With r2SCAN+rVV10, we obtain for a vacuum-separated Hf0.5Zr0.5O2 (111) slab containing 5 cation planes and constructed from the non-centrosymmetric orthorhombic structure (space group Pca2_1) (spontaneous polarization along c, Hf/Zr/Hf/Zr plane sequence, 4 H2O/45 Å² adsorbed on each face, 1 H⁺/45 Å² shifted from the + face to the − face) (remark: not checked against measurements) an average M–(μ_2-OH) bond length at the P+ surface of 2.25 Å, an average net Bader charge of 2-fold cation-coordinated OH at the positive polar surface of -0.70 e, an average M–(μ_3-OH) bond length at the P+ surface of 2.29 Å, an average net Bader charge of 3-fold cation-coordinated OH at the positive polar surface of -0.69 e, an avg. H2O–cation bond length (H2O bound to 1 cation, positive polar face) of 2.29 Å and an avg. Bader partial charge of H2O (bound to 1 cation, positive polar surface) of 0.00 e.